PF3 adsorbed on Ru/Si-terminated CsCl-type RuSi(110) by RPBE//rev-vdW-DF2 (remark: the same calculation in rev-vdW-DF2 missed its lab check on binding energies) => harmonic free energy of adsorption at 10 Pa (200 °C) 0.31 eV, harmonic free energy of adsorption at 10 Pa (300 °C) 0.56 eV, harmonic free energy of adsorption at 10 Pa (400 °C) 0.80 eV
CH2CO on the (10-15) surface of ruthenium by rev-vdW-DF2 (remark: this method missed its lab check on binding energies) => harmonic free energy of adsorption at 10 Pa (200 °C) -1.00 eV, harmonic free energy of adsorption at 10 Pa (300 °C) -0.72 eV, harmonic free energy of adsorption at 10 Pa (400 °C) -0.44 eV
Al(CH3)2F adsorbed on the Al/Co-terminated CoAl(110) surface by rev-vdW-DF2 (remark: this method missed its lab check on binding energies; some starts fell apart, so it may be short-lived) => harmonic free energy of adsorption at 10 Pa (200 °C) 0.07 eV, harmonic free energy of adsorption at 10 Pa (300 °C) 0.33 eV, harmonic free energy of adsorption at 10 Pa (400 °C) 0.60 eV
SiBr2 adsorbed on Si-terminated hexagonal MoSi2(10-11) by r2SCAN+rVV10//rev-vdW-DF2 (remark: the same calculation in rev-vdW-DF2 missed its lab check on binding energies; some starts fell apart, so it may be short-lived) => harmonic free energy of adsorption at 10 Pa (200 °C) -1.43 eV, harmonic free energy of adsorption at 10 Pa (300 °C) -1.17 eV, harmonic free energy of adsorption at 10 Pa (400 °C) -0.91 eV